According to scalar-relativistic MP2, an isolated pair of neutral Cr and Kr atoms (lowest electronic state found, relative to the separate atoms) (remark: not checked against measurements) has an interaction potential at an internuclear distance of 3 Å of 0.096 eV. At the scalar-relativistic MP2 level, an isolated neutral Te–Ba atom pair (lowest electronic state found, relative to the separate atoms) (remark: not checked against measurements; less sure, as one determinant describes the pair poorly) shows an interaction potential at an internuclear distance of 0.9 Å of 520.3 eV. At the scalar-relativistic ωB97M-V level, an isolated neutral Co–In atom pair (lowest electronic state found, relative to the separate atoms) (remark: not checked against measurements) shows an interaction potential at an internuclear distance of 0.3 Å of 8351.8 eV, an interaction potential at an internuclear distance of 0.35 Å of 5626.8 eV, an interaction potential at an internuclear distance of 0.4 Å of 3918.0 eV, an interaction potential at an internuclear distance of 0.45 Å of 2827.2 eV, an interaction potential at an internuclear distance of 0.5 Å of 2053.6 eV and an interaction potential at an internuclear distance of 0.6 Å of 1081.9 eV. At the scalar-relativistic MP2 level, an isolated neutral S–Ti atom pair (lowest electronic state found, relative to the separate atoms) (remark: not checked against measurements) shows an interaction potential at an internuclear distance of 0.15 Å of 12026.0 eV, an interaction potential at an internuclear distance of 0.2 Å of 6897.9 eV, an interaction potential at an internuclear distance of 0.25 Å of 4416.0 eV, an interaction potential at an internuclear distance of 0.3 Å of 2967.8 eV, an interaction potential at an internuclear distance of 0.35 Å of 2022.4 eV and an interaction potential at an internuclear distance of 0.4 Å of 1425.4 eV. At the scalar-relativistic LDA level, an isolated neutral Sc–Cs atom pair (lowest electronic state found, relative to the separate atoms) (remark: not checked against measurements) shows an interaction potential at an internuclear distance of 1.2 Å of 85.26 eV, an interaction potential at an internuclear distance of 1.3 Å of 59.83 eV, an interaction potential at an internuclear distance of 1.4 Å of 42.15 eV, an interaction potential at an internuclear distance of 1.5 Å of 29.31 eV, an interaction potential at an internuclear distance of 1.6 Å of 20.34 eV and an interaction potential at an internuclear distance of 1.8 Å of 9.496 eV. At the scalar-relativistic PBE0 level, an isolated neutral N–Ge atom pair (lowest electronic state found, relative to the separate atoms) (remark: not checked against measurements) shows an interaction potential at an internuclear distance of 0.4 Å of 888.0 eV, an interaction potential at an internuclear distance of 0.45 Å of 626.4 eV, an interaction potential at an internuclear distance of 0.5 Å of 451.9 eV, an interaction potential at an internuclear distance of 0.6 Å of 250.6 eV, an interaction potential at an internuclear distance of 0.7 Å of 148.2 eV and an interaction potential at an internuclear distance of 0.8 Å of 90.34 eV. According to scalar-relativistic MP2, an isolated neutral Ge–Sr atom pair (lowest electronic state found, relative to the separate atoms) (remark: not checked against measurements) has an interaction potential at an internuclear distance of 1.5 Å of 20.70 eV, an interaction potential at an internuclear distance of 1.6 Å of 14.17 eV, an interaction potential at an internuclear distance of 1.8 Å of 6.716 eV, an interaction potential at an internuclear distance of 2 Å of 3.237 eV, an interaction potential at an internuclear distance of 2.2 Å of 1.526 eV and an interaction potential at an internuclear distance of 2.4 Å of -0.041 eV. According to scalar-relativistic CCSD(T), an isolated neutral Ti–Cu atom pair (lowest electronic state found, relative to the separate atoms) (remark: not checked against measurements; less sure, as one determinant describes the pair poorly) has an interaction potential at an internuclear distance of 1.2 Å of 28.19 eV, an interaction potential at an internuclear distance of 1.3 Å of 17.54 eV, an interaction potential at an internuclear distance of 1.4 Å of 10.96 eV, an interaction potential at an internuclear distance of 1.5 Å of 6.846 eV, an interaction potential at an internuclear distance of 1.6 Å of 4.224 eV and an interaction potential at an internuclear distance of 2 Å of -0.399 eV. At the scalar-relativistic CCSD(T) level, an isolated pair of neutral K and Os atoms (lowest electronic state found, relative to the separate atoms) (remark: not checked against measurements; lacks spin-orbit coupling, which matters here) shows an interaction potential at an internuclear distance of 1 Å of 141.3 eV, an interaction potential at an internuclear distance of 1.1 Å of 89.63 eV, an interaction potential at an internuclear distance of 1.2 Å of 57.86 eV, an interaction potential at an internuclear distance of 1.3 Å of 37.64 eV, an interaction potential at an internuclear distance of 1.4 Å of 24.48 eV and an interaction potential at an internuclear distance of 1.5 Å of 15.55 eV. At the scalar-relativistic PBE0 level, an isolated neutral B–Ta atom pair (lowest electronic state found, relative to the separate atoms) (remark: not checked against measurements; lacks spin-orbit coupling, which matters here) shows an interaction potential at an internuclear distance of 1.3 Å of 6.975 eV, an interaction potential at an internuclear distance of 1.4 Å of 2.862 eV, an interaction potential at an internuclear distance of 1.5 Å of 0.385 eV, an interaction potential at an internuclear distance of 1.6 Å of -1.298 eV and an interaction potential at an internuclear distance of 1.8 Å of -2.681 eV. According to scalar-relativistic r2SCAN, an isolated pair of neutral Mo and Cs atoms (lowest electronic state found, relative to the separate atoms) (remark: not checked against measurements) has an interaction potential at an internuclear distance of 1.4 Å of 56.46 eV, an interaction potential at an internuclear distance of 1.5 Å of 38.05 eV, an interaction potential at an internuclear distance of 1.6 Å of 25.77 eV, an interaction potential at an internuclear distance of 1.8 Å of 11.73 eV, an interaction potential at an internuclear distance of 2 Å of 5.467 eV and an interaction potential at an internuclear distance of 2.2 Å of 2.559 eV. At the scalar-relativistic CCSD(T) level, an isolated pair of neutral Kr and Bi atoms (lowest electronic state found, relative to the separate atoms) (remark: not checked against measurements; lacks spin-orbit coupling, which matters here) shows an interaction potential at an internuclear distance of 3 Å of 0.614 eV, an interaction potential at an internuclear distance of 3.25 Å of 0.285 eV, an interaction potential at an internuclear distance of 3.5 Å of 0.122 eV and an interaction potential at an internuclear distance of 3.75 Å of 0.044 eV. According to scalar-relativistic LDA, an isolated neutral La–Pt atom pair (lowest electronic state found, relative to the separate atoms) (remark: not checked against measurements; lacks spin-orbit coupling, which matters here) has an interaction potential at an internuclear distance of 2 Å of -6.328 eV and an interaction potential at an internuclear distance of 2.2 Å of -7.759 eV. According to scalar-relativistic Hartree-Fock, an isolated neutral S–Ru atom pair (lowest electronic state found, relative to the separate atoms) (remark: not checked against measurements) has an interaction potential at an internuclear distance of 2 Å of -0.838 eV. At the scalar-relativistic Hartree-Fock level, an isolated neutral H–N atom pair (lowest electronic state found, relative to the separate atoms) (remark: not checked against measurements) shows an interaction potential at an internuclear distance of 0.05 Å of 1541.7 eV, an interaction potential at an internuclear distance of 0.07 Å of 1002.0 eV, an interaction potential at an internuclear distance of 0.1 Å of 618.2 eV, an interaction potential at an internuclear distance of 0.125 Å of 449.6 eV, an interaction potential at an internuclear distance of 0.15 Å of 342.3 eV and an interaction potential at an internuclear distance of 0.2 Å of 214.5 eV. According to scalar-relativistic MP2, an isolated pair of neutral Be and P atoms (lowest electronic state found, relative to the separate atoms) (remark: not checked against measurements) has an interaction potential at an internuclear distance of 0.7 Å of 71.31 eV, an interaction potential at an internuclear distance of 0.8 Å of 47.30 eV, an interaction potential at an internuclear distance of 0.9 Å of 32.61 eV, an interaction potential at an internuclear distance of 1 Å of 22.62 eV, an interaction potential at an internuclear distance of 1.1 Å of 15.27 eV and an interaction potential at an internuclear distance of 1.2 Å of 9.860 eV.